Simulation summary

Sr2ZrBiO6 in P21/c, no. 14 / r²SCAN / atomic volume: 14.8 Å³/atom
Ag2MgCl2Br2 in Cmmm / r²SCAN (remark: without LO-TO splitting) / highest phonon wavenumber at q = 0 (without LO–TO splitting): 274 cm^-1
CsRb3Gd4Se8 in R-3m, no. 166 / r²SCAN / bulk elastic modulus: 38 GPa
Hf2Si (dihafnium silicide) in I4/mcm, no. 140, +3% uniaxial strain along [100] / OFR2 / DOS within ~0.2 eV of EF: 0.394 states/eV per atom / E(ε) − E(0): 11.02 meV atom⁻¹ / uniaxial stress (+ tensile, − compressive): 6.495 GPa
Ta3NbO10 in Cm, no. 8, -0.8% biaxial strain in the (001) plane / HSE06 / atomic volume: 13.6 Å³/atom
Nb4GaC3 in P63/mmc, no. 194 / r²SCAN+rVV10 / DOS within ~0.4 eV of EF: 0.303 states/eV per atom
SrBiFeNbO6 in R3 / HSE06 / atomic volume: 13.3 Å³/atom
O3-sodium cobalt oxide, -0.5% uniaxial strain along [1-100] / HSE03 / calculated band gap Eg: 3.73 eV
Fe3Ni2 in I4/mmm, no. 139 / WC (remark: doubtful: it includes the strain energy of another functional's geometry) / E_form: 0.02 eV atom⁻¹
LiSc4Ru2 in R-3m, no. 166 / PBEsol / C33: 120.3 GPa / C44: 36.92 GPa / ν (Hill average): 0.379 / longitudinal sound velocity vl (polycrystalline): 5.047 km/s / aggregate shear-wave velocity VS: 2.229 km/s / ΘD (elastic): 283.9 K
SnSi3CGe3 in P3m1, no. 156 / PBEsol / E_form: 0.22 eV atom⁻¹
CI3F in Pnma, no. 62, on the lattice of CBr3F / PBEsol+D3(BJ) / calculated smallest direct gap: 1.276 eV